Crystal  Symmetry  System  Method  Remark  Result
alpha-aluminum oxide  R-3c  Ta-for-Al substitution, charge -3, spin 1/2, about C1 symmetry, nucleus: Ta with 6 O at 2.10 to 2.24 Å, part of the defect and with the most spin  PBEsol on HSE06 geometries  transition-metal guests' couplings missed their lab check; this charge is never the stable one; much of the isotropic part may be the PAW potential's error; the PAW potential made test molecules' isotropic parts too large; the orbital term is left out, and may be large; the isotropic part lacks core polarization  isotropic ¹⁸¹Ta hyperfine coupling a -107 MHz
platinum silicide(100) slab  Pnma  MnP-type structure, axes b < a < c, 16.8 Å slab, relaxed in the 1×1 cell, cut between atomic planes 0.81 Å apart, with Si outermost on both sides, for the Pt atom 1.03 Å below the outermost atom  r2SCAN  in r2SCAN the structure is unstable, or nearly so, even before it's strained  outward displacement from the bulk site -0.05 Å; lateral displacement from the bulk site 0.14 Å; Bader charge -1.43 e; shortest Pt-Si distance 2.34 Å
CH2CN adsorbed on Ni/Si-terminated NiSi(111) precovered with 2.6 Ni per nm²  -  1.16 nm² cell  RPBE//rev-vdW-DF2  the same calculation in rev-vdW-DF2 missed its lab check on clean surfaces  formation energy (against CH4(g), NH3(g) and H2(g)) 3.53 eV; change in adsorption energy from the clean surface (positive if weaker) 0.41 eV
a-Ga-Zn-O (cation ratio Ga:Zn = 2:1)  -  Ga atom (bonded to 4 O; 2.94 Å from the defect) at an O vacancy (charge 0; the missing O was bonded to 2 Ga and 1 Zn; nearest metals Ga at 1.5 Å, Ga at 1.5 Å, Zn at 2.3 Å, Ga at 2.9 Å and Ga at 3.3 Å)  r2SCAN  such values missed their lab check; a learned potential made the glass; the sign means little, as η is near 1  quadrupole coupling C_Q of ⁷¹Ga -17.7 MHz; field-gradient asymmetry η 0.99
hydroxylated wurtzite ZnO(0001) (5.6 bridging OH/nm²)  -  gain peak (mostly the O-H stretch of weakly hydrogen-bonded OH bonded to three Zn) in the infrared difference spectrum (after less before, reacting groups only, field normal to the surface, 20 cm-1 line width) of the step O-H* + SiMe3(NMe2) → O-SiMe3* + HNMe2, 1.1 nm² cell  r2SCAN+rVV10  such values missed their lab check in r2SCAN+rVV10; the slab has an unscreened polarization field; the product may have lower forms  harmonic wavenumber 3810 cm-1
low quartz (silicon dioxide)  -  defect pair of a Hf-for-Si substitution and Cu in an interstitial position, charge +1, atom: O with 1 Si at 1.63 Å, 1 Hf at 1.97 Å and 1 Cu at 2.05 Å, 2.0 Å from the defect  r2SCAN  -  Bader charge of O (ground state) -1.44 e; change in the Bader charge of O (from the perfect crystal) 0.19 e
single Bi atom on freestanding 1T-ZrS2 monolayer with two S vacancies at nearest sites on opposite faces  -  -  RPBE on r2SCAN+rVV10 geometries  the same calculation in r2SCAN+rVV10 missed its lab check; may not be converged; the empty opening is metastable  energy relative to an adatom on the pristine sheet (at the transition state for passing through) -0.34 eV
a-Ga-Zn-O (cation ratio Ga:Zn = 1:1)  -  Zn atom (with a share of the trapped electrons; neighbours O at 1.95 and 2.10 Å; nearest metal Zn at 2.48 Å; 1.43 Å from the defect) at an O vacancy (charge 0; the missing O was bonded to 1 Ga and 3 Zn; nearest metals Zn at 1.4 Å, Zn at 1.8 Å, Zn at 2.1 Å, Ga at 2.2 Å and Ga at 3.5 Å)  LAK ΔSCF on r2SCAN geometries  not checked against measurements; a learned potential made the glass  core-level Zn 2p binding-energy shift (relative to its element's mean in the defect-free film) 0.10 eV